Calculated properties

crystal; case; theory; remark; result
gaseous RuBr2(CO)4; name: dibromotetracarbonylruthenium; G0W0@ωB97X-D3(BJ)//ωB97X-D3(BJ); not checked against measurements; "binding energy of occupied level 1 counted down from the HOMO, degenerate levels counted once 9.3 eV; binding energy of occupied level 2 counted down from the HOMO, degenerate levels counted once 9.4 eV; binding energy of occupied level 3 counted down from the HOMO, degenerate levels counted once 9.4 eV; binding energy of occupied level 4 counted down from the HOMO, degenerate levels counted once 9.6 eV; binding energy of occupied level 5 counted down from the HOMO, degenerate levels counted once 11.1 eV; binding energy of occupied level 6 counted down from the HOMO, degenerate levels counted once 11.4 eV"
amorphous gallium-zinc oxide (1:1 Ga:Zn); O atom (bonded to 3 Ga at 1.84 to 1.89 Å), defect-free, melt-quenched sample 6; HSE06 on r2SCAN geometries; "such values missed their lab check; a learned potential made the glass"; ¹⁷O quadrupole coupling C_Q (eQV_zz/h) 6.07 MHz
O-vacancy defect in a-In-Hf-Zn-O of metal composition In:Hf:Zn = 3:1:2 (atomic); averaged across sites; HISS; "a learned potential made the glass; not checked against measurements; some of its traps are shallow in r2SCAN, and may ionise in a larger cell; leaves out sites that trap nothing; at some sites another trap is over 1 eV lower"; "E_CBM - E(0/+2) -0.02 eV; EC − ε(+2/0) after any downhill hop in each charge state -0.13 eV; depth of the +2/0 charge-transition level below the conduction-band minimum, same site for both charge states 0.40 eV"
amorphous gallium-zinc oxide (1:5 Ga:Zn); "O atom (bonded to 1 Ga and 3 Zn; 3.65 Å from the defect) at an O vacancy (charge 0; the missing O was bonded to 4 Zn; nearest metals Zn at 1.6 Å, Zn at 1.7 Å, Zn at 1.9 Å, Zn at 2.4 Å and Zn at 3.1 Å)"; HSE06 on r2SCAN geometries; "such values missed their lab check; a learned potential made the glass"; ¹⁷O quadrupole coupling C_Q (eQV_zz/h) 2.86 MHz